First-principles data

| compound | space group | functional | A({0001})/A_total from the Wulff construction [%] |
|---|---|---|---|
| trigonal HgAs2O6 | P-31m | r²SCAN | 0.0 |
| Na5Np3O12 | P-62m | r²SCAN | 0.0 |
| hexagonal divanadium nitride | - | r²SCAN | 2.1 |
| hexagonal Ni2Ge (dinickel germanide) | P63/mmc | r²SCAN | 5.6 |
| hexagonal Hf10In3Sb3 | P-62m | r²SCAN+rVV10 | 4.4 |
| monoclinic ScIr2O6 | P21/m | r²SCAN | 3.9 |
| hexagonal Dy4SeS3 | P63/mmc | r²SCAN | 4.9 |